Q: What does PBE0-D3(BJ)/SMD//B3LYP-D4 with 12 explicit outer waters give for the aqueous equilibrium [TiO(H2O)5]²⁺ + C10H16N2O8 ⇌ [Ti(C10H14N2O8)(H2O)2]²⁺ + 4 H2O (ligand, in any protonation state: ethylenediaminetetraacetate) (remark: not checked against measurements, and ωB97M-V/SMD's mean absolute error on binding constants is 2.5 log units; a species often fell apart among outer waters)?
A: The log10 of the equilibrium constant at 25 °C is 6.1.